DFT results

According to N12, ZnIn2SnN4 (space group I-4) has a lowest optical phonon at the zone centre (negative if imaginary) of 127.9 cm⁻¹.
At the M06-2X level, ScAg3As2O8 (space group C2/m) (at 2 GPa) shows a calculated smallest direct gap of 6.307 eV.
At the HSE06 hybrid DFT level, NaBaAlH6 (space group F-43m) shows a calculated band gap of 3.8 eV.
According to DD-r2SCANH, Ba2CdSe2F2 (space group P-4m2) has a calculated band gap of 3.7 eV.
At the DFT (PBEsol) level, In3AlN3As (space group Pmm2) shows a formation energy of -0.1 eV per atom.
At the HSE06 hybrid DFT level, MgAuAl4 (space group C2/m) shows a bulk modulus of 82 GPa.
At the HISS level, Pd2AuZn3 (space group P4/mmm) (at 5 GPa) shows a lowest optical phonon at the zone centre (negative if imaginary) of 68.56 cm⁻¹.
At the r2SCAN meta-GGA level, Mg5Au (space group P4/mmm) shows a density of 4.208 g/cm³, a mean distance to the nearest neighbour of 2.967 Å, a lattice constant a of 3.299 Å, a lattice constant c of 11.55 Å and a mean distance from the Au site to its 8 nearest neighbours of 2.805 Å.
At the HLE16 level, KNa3Te2 (space group P-4m2) shows an electron effective mass of 0.36 electron masses.
According to PET-OMat-S (machine-learned potential), zinc-blende beryllium sulfide (-0.5% (111) biaxial strain) has an energy relative to the unstrained cell of 0.505 meV/atom and a mean in-plane stress, positive in tension of -1.132 GPa.
At the TPSS level, CaYNO (space group P4/mmm) shows a volume of 14 Å³ per atom.
According to SevenNet-l3i5 (machine-learned potential), antiperovskite La3InO (space group Pm-3m) (+0.75% uniaxial strain along [110]) has an energy relative to the unstrained cell of 0.219 meV/atom and a uniaxial stress, positive in tension of 0.348 GPa.